DFT results

Task: estimate the HSE06 on r2SCAN geometries result for a Ga atom (neighbours O at 1.83, 1.89, 1.97, 1.99 and 2.02 Å; nearest metal Ga at 2.81 Å; 6.76 Å from the defect) at an O vacancy holding one H (charge 0; as H on metal; the missing O was bonded to 2 Ga and 1 Zn; nearest metals Zn at 1.8 Å, Ga at 2.0 Å, Ga at 2.8 Å, Ga at 3.7 Å and Ga at 4.0 Å) in low-density amorphous InGaZnO4 (5.24 g/cm³) (remark: a learned potential made the glass; this form is never the stable one in HSE06).
Answer: s-like net spin within the atom's PAW radius 0.003 electrons, spin-up minus spin-down p occupancy of the atom's PAW sphere 0.001 electrons and d contribution to the atomic spin moment inside the PAW sphere 0.001 electrons

Task: estimate the HISS result for O-vacancy defect in an a-Ga-Sn-O film composition of Ga:Sn = 1:1 (atomic) (12 sampled sites that can trap electrons, Fermi level at the conduction band minimum) (remark: a learned potential made the glass; not checked against measurements).
Answer: fraction of sites where charge state 0 has the lowest formation energy 67 % and fraction of sites where charge state +2 has the lowest formation energy 33 %

Q: What does r2SCAN+rVV10//rev-vdW-DF2 give for the dissociation SiHCl3* → SiHCl2* + Cl* on the mixed Ru/Si-terminated RuSi(110) surface (CsCl structure) precovered with 6.2 CO per nm² (0.97 nm² cell) (remark: the same calculation in rev-vdW-DF2 missed its lab check on clean surfaces' barriers; DFT didn't follow the whole path; the clean surface's value is doubtful)?
A: The transition-state destabilization relative to the clean surface, both energies referenced to the gas (positive = less stable) is 0.45 eV.

Q: What does rev-vdW-DF2 give for the reaction Al(CH3CH(CH2)CH3)2(N(CH3)2)* → Al(CH3CH(CH2)CH3)2* + N(CH3)2* on Al-terminated D023-ZrAl3(110)?
A: The Al-N separation at the saddle point for the dissociating bond is 2.97 Å, the modulus of the imaginary harmonic frequency of the transition structure on a rigid slab is 130 cm⁻¹, the total net Bader charge of the adsorbed species in the TS geometry is -1.32 e and the ZPE difference between transition state and initial state is -0.05 eV.

Task: estimate the DFT-HSE06 result for an O vacancy holding one H (charge 0; as H on metal; the missing O was bonded to 2 In and 2 Zn; nearest metals Zn at 1.9 Å, In at 2.3 Å, In at 2.3 Å, Zn at 2.5 Å and Zn at 3.1 Å) in amorphous mixed oxide of indium, gallium and zinc in the atomic proportions 3:1:1 (remark: not checked against measurements; a learned potential made the glass; it may ionize in a larger cell).
Answer: excess energy over the mean of the next higher and next lower charge states (positive means never the ground state) 0.57 eV

Task: estimate the r2SCAN+rVV10//rev-vdW-DF2 result for the reaction NiCp(NO)(g) + Al(CH3)3(g) → NiAl(s) + CpH(g) + CO(g) + 1/2 N2(g) + 2 CH4(g) (remark: this method missed its lab check, putting depositions too far uphill).
Answer: ΔE_elec of reaction -3.08 eV, free energy of reaction, ΔG_r, at 200 °C and a partial pressure of 1 bar for each gas -4.52 eV, free energy of reaction, ΔG_r, at 300 °C and a partial pressure of 1 bar for each gas -4.80 eV and free energy of reaction, ΔG_r, at 400 °C and a partial pressure of 1 bar for each gas -5.07 eV

Task: estimate the ωB97M-V//ωB97X-D3(BJ) result for the gas-phase ion-pair formation e⁻ + MnCp(CO)2(CNMe) → MnCp(CO)(CNMe)⁻ + CO⁺ + e⁻ (CNMe: methyl isocyanide) (remark: not checked against measurements; the double hybrid and the other functionals disagree; spin-contaminated).
Answer: E_th (thermochemical, 0 K) 15.07 eV

Task: estimate the DD-RSH-CAM result for a Mg atom occupying a Pb lattice site in galena (PbS) in Fm-3m.
Answer: nearest-neighbour distance d_NN of Mg (neighbour: S), charge 0 2.64 Å and off-center distance of the Mg dopant, charge state 0 0.00 Å

Q: What does ωB97X-D3(BJ) give for the gas-phase formation of WH(O)2Cl and GeH3Cl from WO2Cl2 and GeH4 via ligand exchange?
A: The entropy of activation at 298 K and 1 bar (singlet pathway, from separated reactants) is -141.1 J/(mol K) and the zero-point energy of the singlet transition state relative to the separated reactants is 6.3 kJ/mol.

Q: What does r2SCAN on HSE06 geometries give for a Cu atom occupying an Y lattice site in cubic Y2O3 in Ia-3 (charge 0, spin 1, on the Y site with 6 O at a mean 2.28 Å, about S6 symmetry, nucleus: Cu with 6 O at 2.13 Å, part of the defect and with the most spin) (remark: not checked against measurements)?
A: The copper-63 quadrupolar coupling constant is 3.56 MHz.

Q: What does RPBE//rev-vdW-DF2 give for the reaction Mo(PhEt)2* → Mo(PhEt)* + PhEt* on Mo(111) (PhEt: ethylbenzene)?
A: The transition-state energy relative to the gas-phase reactant is 0.36 eV.

Task: estimate the optB86b-vdW result for a H-WTe2 monolayer on a polar monolayer of CuInP2S6 (√3×√3 on 1×1 cells, rotated by 30°, the polar layer strained to fit, the polar layer's dipole towards H-WTe2, which lies on its side with the Cu) (remark: not checked against measurements).
Answer: valence band offset (H-WTe2's edge minus the polar layer's) 1.030 eV, valence band edge of H-WTe2 relative to the vacuum below the polar layer -5.441 eV, conduction band offset (H-WTe2's edge minus the polar layer's) 0.369 eV and conduction band edge of H-WTe2 relative to the vacuum below the polar layer -4.295 eV